Computed values

an unsupported (110) thin film of fluorite-structured CeO2 (Fm-3m) with 8 cation layers (adsorbate-free) was studied in r²SCAN+rVV10 (remark: not checked against measurements), where its average surface M–O_3c bond length equals 2.31 Å and its average Bader charge of surface O_3c equals -1.16 e. a freestanding Al2O3 thin film with (100) surfaces and 6 cation layers derived from the bulk θ structure (C2/m) (2×1 slab with H2O adsorbed on both sides, 3 per 33 Å² on each, indexed to a 11.8 × 2.9 × 5.6 Å cell) was studied in r²SCAN+rVV10 (remark: not checked against measurements), where its average surface M–O_3c bond length equals 1.88 Å, its average Bader charge of surface O_3c equals -1.65 e, its mean net charge (Bader) on surface H2O with no bonded cation neighbours equals -0.03 e, its avg. M–H2O bond length (surface H2O, bound to 1 cation) equals 2.12 Å and its average Bader charge per surface H2O with 1 cation neighbor equals -0.02 e. a slab model of the monoclinic Hf0.5Zr0.5O2 (-101) surface (P21/c, free-standing, 8 cation layers) (Hf and Zr ordered on alternate planes, 3 peroxide-forming O added to each side of the 35 Å² slab cell) was studied in r²SCAN+rVV10 (remark: not checked against measurements), where its average surface M–O_3c bond length equals 2.09 Å, its average Bader charge of surface O_3c equals -1.28 e, its mean bond length of peroxide O bound to 1 cation (at the surface) equals 1.99 Å, its mean Bader charge of peroxide O bound to 1 cation (at the surface) equals -0.54 e, its mean bond length of peroxide O bound to 2 cations (at the surface) equals 2.21 Å and its mean Bader charge of peroxide O bound to 2 cations (at the surface) equals -0.64 e. Within r²SCAN+rVV10, an unsupported (111) nanosheet comprising 2 cationic layers of orthorhombic Pca21-HfO2 (polarization along c, per 45 Å² cell: 4 H2O on each side, 1 H⁺ removed from the positive side and added to the negative side) (remark: not checked against measurements) is found to have a mean bond length of oxygen with 3 cation neighbours on the negatively polarised face of 2.12 Å, a mean QTAIM charge of O coordinated by 3 cations at the negative-polarization surface of -1.32 e, a mean bond length of oxygen with 4 cation neighbours on the negatively polarised face of 2.15 Å, a mean QTAIM charge of O coordinated by 4 cations at the negative-polarization surface of -1.33 e, a mean metal–OH distance for OH bonded to 1 metal atom at the negative polar face of 2.16 Å and a mean Bader charge on OH bonded to 1 cation at the negative polar face of -0.69 e. Within r²SCAN+rVV10, a free-standing (-201) film of 4 cation layers cut from β (C2/m) Ga2O3 (indexed on a 12.2 × 3.0 × 5.8 Å cell, bare) (remark: not checked against measurements; the film left that phase as it relaxed, and what it became depends on the search) is found to have an average surface M–O_3c bond length of 1.89 Å, an average Bader charge of surface O_3c of -1.26 e, an average surface M–O_4c bond length of 2.04 Å and an average Bader charge of surface O_4c of -1.32 e. an unsupported (111) nanosheet comprising 8 cationic layers of orthorhombic Pca21-ZrO2 (polarization along c, per 46 Å² cell: 4 H2O on each side, 1 H⁺ removed from the positive side and added to the negative side) was studied in r²SCAN+rVV10 (remark: not checked against measurements), where its mean bond length of oxygen with 3 cation neighbours on the negatively polarised face equals 2.13 Å, its mean QTAIM charge of O coordinated by 3 cations at the negative-polarization surface equals -1.32 e, its mean bond length of oxygen with 4 cation neighbours on the negatively polarised face equals 2.18 Å, its mean QTAIM charge of O coordinated by 4 cations at the negative-polarization surface equals -1.34 e, its mean metal–OH distance for OH bonded to 1 metal atom at the negative polar face equals 2.18 Å and its mean Bader charge on OH bonded to 1 cation at the negative polar face equals -0.69 e. an unsupported ultrathin film of rutile-phase TiO2 (P42/mnm) consisting of 4 cation planes parallel to (110) (2×1 cell, with 1 × (O replaced by 2 F) on each face per 38 Å² cell) was studied in r²SCAN+rVV10 (remark: not checked against measurements), where its average surface M–O_3c bond length equals 1.97 Å and its average Bader charge of surface O_3c equals -1.20 e. Within r²SCAN+rVV10, a freestanding ZnO thin film with (10-10) orientation and 6 cation layers derived from the wurtzite structure (P63mc) (2×1 slab, coverage of 1 H2O per 34 Å² on each face) (remark: not checked against measurements) is found to have an average surface M–O_3c bond length of 1.89 Å, an average Bader charge of surface O_3c of -1.23 e, an average surface M–O_4c bond length of 1.97 Å, an average Bader charge of surface O_4c of -1.26 e, an avg. M–OH bond length (surface OH, bound to 1 cation) of 1.89 Å and an average Bader charge per surface OH with 1 cation neighbor of -0.67 e.